Simulation summary

## (1 0 1) Nb3B2 surface [P4/mbm], 5.8 Å film
hybrid DFT (HSE06) results
vacuum work function: 3.6 eV
expt.: Nb3B2 (P4/mbm): work function = 3.3 eV (thermionic emission)

## Au2Cu8Si [C2/m], (100) surface, 19.0 Å film
hybrid DFT (HSE06) results
vacuum work function: 4.4 eV

## (0 1 0) TaMoTiC3 surface [C2/m], 4.6 Å film
DFT (r2SCAN) results
vacuum work function: 4.0 eV

## Mo3NbS8 [Cm], sheet, 1 layer
DFT (r2SCAN) results
vacuum work function: 6.1 eV

## (10-10) Ga2RhSr6 surface [P-62m], 7.6 Å film
DFT (r2SCAN) results
vacuum work function: 2.5 eV

## (0 0 1) Sn3Pd4Mg2 surface [C2/m], 9.1 Å film
DFT (r2SCAN) results
vacuum work function: 4.8 eV

## (1 0 0) AuTaHf surface [P4/nmm], 6.9 Å film
DFT (PBEsol) results
vacuum work function: 3.9 eV

## RuRhPt2Al4 [P4mm], (110) surface, 4.3 Å film
DFT (PBEsol) results
vacuum work function: 5.0 eV

## SrHfPt [P4/nmm], (100) surface, 11.7 Å film
r2SCAN+SOC results
vacuum work function: 3.1 eV

## (1 0 1) Ni2TiSi3 surface [I4/mmm], 3.7 Å film
optPBE-vdW results
vacuum work function: 4.7 eV

## (11-20) AlAuTi surface [P-6m2], 4.3 Å film
DFT (r2SCAN) results
vacuum work function: 4.6 eV

## WCr [P4/nmm], (001) surface, 12.0 Å film
HSE12s results
vacuum work function: 4.3 eV

## (1 0 0) Fe3N2 surface [Pnma], 8.5 Å film
HISS results
remark: doubtful
vacuum work function: 3.5 eV

## diindium selenide (In2Se) [Cmcm], (0 0 1) face, 15.0 Å film
DFT (PBEsol) results
vacuum work function: 4.2 eV

## TcSr2O4, (001) film, about 13 Å thick
DFT-LDA results
vacuum work function: 1.9 eV

## (11-20) Ir3Mn surface [P-6m2], 8.0 Å film
DFT (r2SCAN) results
remark: doubtful
vacuum work function: 4.7 eV

## (1 0 0) PdIr2Si2 surface [P4/mbm], 10.5 Å film
BLYP results
vacuum work function: 4.4 eV

## LuFe2Si2 [I4/mmm], (100) surface, 3.9 Å film
HSE12s results
remark: doubtful
vacuum work function: 4.5 eV

## Bi2Sb2Se3Te3, substitutional As on the Se site (3-fold site) in a sheet, 1 in 6
PBEsol+D3 results
remark: doubtful
vacuum work function: 5.3 eV

## Ca4Sb2N, (100) film, about 10 Å thick (on the ordered crystal's own axes), with Ba for the outermost Ca
mBEEF results
vacuum work function: 3.8 eV

## (0 0 1) WNb11 surface [Immm], 4.9 Å film
hybrid DFT (HSE06) results
vacuum work function: 3.6 eV

## InFeTi2, (110) film, about 8 Å thick (on the ordered crystal's own axes), with Ga for the outermost In
DFT (PBEsol) results
vacuum work function: 4.3 eV

## Sc4TiIr5 [P4/mmm], (110) surface, 4.4 Å film
DFT (r2SCAN) results
vacuum work function: 4.0 eV

## (1 1 0) AgPdY2 surface [P4/mmm], 14.9 Å film
DFT (r2SCAN) results
vacuum work function: 3.2 eV